Simulation summary

We ran binary-encounter-Bethe (BEB) theory on Hartree-Fock orbitals with an ωB97M-V threshold on gaseous Au(OH) (name: hydroxogold) (remark: not checked against measurements; Hartree-Fock's electronic state may differ from DFT's) and found that its electron-impact ionization rate coefficient (Maxwellian electrons, kT = 2 eV) is 1.8e-16 m³/s, its electron-impact ionization rate coefficient (Maxwellian electrons, kT = 3 eV) is 1.5e-15 m³/s, its electron-impact ionization rate coefficient (Maxwellian electrons, kT = 5 eV) is 1e-14 m³/s and its electron-impact ionization rate coefficient (Maxwellian electrons, kT = 10 eV) is 5.3e-14 m³/s. We ran RPBE//r2SCAN+rVV10 on the reaction Y* + F* + SiI4(g) → YI* + SiFI3(g) at a top Y atom (originally bonded to 8 F) on (010) facet of YF3 (1.66 nm² cell) (remark: not checked against measurements) and found that its reaction energy of the ligand's uptake is 0.00 eV.